r2SCAN+U predicts that cubic CsTlNiF6 in F-43m, No. 216 has a computed smallest direct band-gap energy E_g,dir of 2.40 eV.
r²SCAN predicts that trigonal NaNpGeO6 in P312, No. 149 has a computed smallest direct band-gap energy E_g,dir of 1.32 eV.
HSE06 gives orthorhombic KBaSb in Pnma, No. 62 a computed smallest direct band-gap energy E_g,dir of 1.45 eV.
HSE06 gives monoclinic Sr3CaN2Cl2 in Cm, No. 8 a computed smallest direct band-gap energy E_g,dir of 3.07 eV, a mass density of 3.78 g/cc and an E_hull (compound itself excluded from the hull) of 12 meV/atom.
HSE06 predicts that Ba3PCl3 in Pm-3m has a computed smallest direct band-gap energy E_g,dir of 1.64 eV.
HSE06 predicts that trigonal AlSiTe3 in P-31m, No. 162 has a computed smallest direct band-gap energy E_g,dir of 1.74 eV.
r2SCANh gives Ra2YBiO6 in Fm-3m a computed smallest direct band-gap energy E_g,dir of 3.56 eV, a mass density of 8.66 g/cc and an E_hull (compound itself excluded from the hull) of -124 meV/atom.
HSE06 gives tetragonal CsIBr in I4/mmm, No. 139 a computed smallest direct band-gap energy E_g,dir of 2.92 eV.
r2SCAN+U predicts that orthorhombic VF2 in P2_12_12, No. 18 has a computed smallest direct band-gap energy E_g,dir of 2.83 eV.
r2SCAN0 predicts that tetragonal NaTaF6 in I4/m, No. 87 has a computed smallest direct band-gap energy E_g,dir of 10.06 eV, a mass density of 3.72 g/cc and an E_hull (compound itself excluded from the hull) of -72 meV/atom.
r2SCAN+U+rVV10 predicts that monoclinic Cs2MnI4 in P2_1/m, No. 11 has a computed smallest direct band-gap energy E_g,dir of 3.80 eV.
HSEsol gives monoclinic BiTh3Se4Br in Pm, No. 6 a computed smallest direct band-gap energy E_g,dir of 0.54 eV, a mass density of 9.16 g/cc and an E_hull (compound itself excluded from the hull) of 61 meV/atom.